Calculated properties

compound & symmetry & system & functional & WF [eV] \\
\hline
Nb3Al2C & P4132 & (001) surface, d_slab = 5.3 Å & GGA-PBEsol & 3.88 \\
Ti3S & Cmcm & (110) surface, d_slab = 9.4 Å & HSE12 & 3.19 \\
V11Pt & Immm & (001) surface, 12.4 Å film & r²SCAN & 4.79 \\
Mg4Pt2Ga3 & C2/m & (001) surface, d_slab = 10.9 Å & GGA-PBEsol & 3.76 \\
TiNi4P2 & P42/mnm & (001) surface, d_slab = 3.5 Å & HISS & 4.98 \\
ZrTiTe3 & P21/m & (010) surface, d_slab = 3.8 Å & GGA-PBEsol & 4.60 \\
SrPtAl2 & R-3m & (11-20) surface, d_slab = 8.6 Å & GGA-PBEsol & 3.67 \\
CaMnFeSi2 & I-4m2 & (100) surface, 5.8 Å film & r²SCAN & 3.89 \\